NiFe (space group R-3m) (under biaxial strain of +1.5% in the (0001) plane, other dimensions fixed) was studied in DFT (PBEsol) (remark: doubtful), where its elastic strain energy equals 6.732 meV atom⁻¹. CdCu3SnSiO8 (space group R3m) (under biaxial strain of -3% in the (0001) plane, other dimensions fixed) was studied in DFT (PBEsol) (remark: doubtful), where its elastic strain energy equals 21.93 meV atom⁻¹.